DFT results

According to r2SCAN + spin-orbit coupling, negative charge carriers (e⁻) in MgAgAs-type LuNiSb (remark: The undoped crystal's own electrons and holes change the coefficient by 10 μV/K or more up to 10¹⁸ per cm³ at 300 K, up to 10¹⁹ at 600 K and up to 10²⁰ at 900 K, and the second set's often at heavier doping and lower temperature too. Those values, of which some even have their sign reversed, hang on the gap, and on giving electrons and holes the same relaxation time. HSE06 gives these bands a gap of 0.31 eV) has a thermopower S with 1e+18 carriers/cm³ at 600 K of 38 uV/K, a thermopower S with 1e+19 carriers/cm³ at 600 K of -178 uV/K, a thermopower S with 1e+20 carriers/cm³ at 600 K of -280 uV/K and a thermopower S with 1e+21 carriers/cm³ at 600 K of -107 uV/K. According to r2SCAN + spin-orbit coupling, electrons in Cu2ZnSnSeS3 (P1) (remark: The undoped crystal's own electrons and holes change the coefficient by 10 μV/K or more up to 10¹⁸ per cm³ at 600 K and up to 10¹⁹ at 900 K, and the second set's often at heavier doping and lower temperature too. Those values hang on the gap, and on giving electrons and holes the same relaxation time. r2SCAN usually makes a gap too narrow. HSE06 gives these bands a gap of 1.16 eV) has a maximum PF/τ at 300 K of 4.1 ×10¹⁰ W/(m K² s), a maximum PF/τ at 600 K of 13 ×10¹⁰ W/(m K² s) and a maximum PF/τ at 900 K of 24 ×10¹⁰ W/(m K² s). At the DFT-r2SCAN level, Ca$_{2}$NF (Fd$\bar{3}$m) (at 300 K) shows a 50% thermal conductivity accumulation frequency at 100 nm grain size of 90 cm^-1 and a 90% thermal conductivity accumulation frequency at 100 nm grain size of 318 cm^-1. At the r2SCAN+rVV10 level, LaSbTe (P4/nmm) (remark: In frozen waves, with the same functional and other k-points, the mode nearest to the one at 112i cm⁻¹ lies at 67i, so that frequency is doubtful) shows a modulus of volume elasticity of 60 GPa. At the r2SCAN+rVV10 level, Mg2CdSe3 (Cc) shows a c$_{v}$ at 298 K of 0.351 kJ/(kg K). According to r2SCAN+U, BaV$_{2}$(P$_{2}$O$_{7}$)$_{2}$ (P$\bar{1}$) (remark: without LO-TO splitting) has a maximum zone-center phonon frequency (no LO-TO splitting) of 1222 cm^-1. According to DFT-HSE06, negative charge carriers (e⁻) in rocksalt PrN has a thermopower S with 1e+18 carriers/cm³ at 600 K of -437 uV/K, a thermopower S with 1e+19 carriers/cm³ at 600 K of -300 uV/K and a thermopower S with 1e+20 carriers/cm³ at 600 K of -129 uV/K. According to DFT-r2SCAN, CaV2O6 (C2/m) has a relative change in cell parameter a (%) for a relative volume change of 1% of 0.72, a Δb/b (%) per 1% ΔV/V of 0.02 and a percentage change in lattice constant c for a volume change of 1% of 0.14. According to r2SCAN+U, CrGeNbO$_{6}$ (P4$_{2}$nm) (at 300 K) has a lattice thermal conductivity κ$_{L}$ of 14 W/mK, a lattice contribution to thermal conductivity in the isotopically pure limit of 14 W/mK, a lattice contribution to the thermal conductivity with 100 nm grains of 8.5 W/mK, a phononic thermal diffusivity of 4.8 mm²/s, a volumetric specific heat at constant volume of 2.87 MJ/(m³ K) and a mode-heat-capacity-weighted average anharmonic linewidth as a percentage of frequency of 1.4. At the DFT-r2SCAN level, Ti$_{2}$CN (P4/mmm) shows a SC transition temperature (mu star = 0.10) of 4.6 K and a SC transition temperature (mu star = 0.16) of 1.2 K. At the HSE06 + spin-orbit coupling level, negative charge carriers (e⁻) in Ba$_{3}$Ga$_{4}$O$_{9}$ (P$\bar{1}$) shows a thermopower S with 1e+18 carriers/cm³ at 600 K of -461 uV/K, a thermopower S with 1e+19 carriers/cm³ at 600 K of -267 uV/K and a thermopower S with 1e+20 carriers/cm³ at 600 K of -102 uV/K. At the DFT-r2SCAN level, the In 3d photoelectron line of LaPd$_{4}$CuIn$_{2}$ (R$\bar{3}$m) (reference: indium, in space group 139) shows a binding energy relative to the Fermi level of 443.58 eV, a core-electron binding energy shift (ΔCEBE) of -0.32 eV, a core-level binding energy shift due to initial-state effects of -0.40 eV and a final-state part of the XPS binding energy shift of 0.08 eV.